Computed values

ordered Ti₀.₅Zr₁.₅Pd [P4mm]
functional: PBEsol
density of electronic states g(E) within roughly 0.4 eV on either side of the Fermi level: 0.777 states/eV per atom
highest zone-center phonon frequency of the computed cell: 264.2 cm-1

Pd₂AgAu [P2/m]
functional: LDA
density of electronic states g(E) within roughly 0.4 eV on either side of the Fermi level: 0.699 states/eV per atom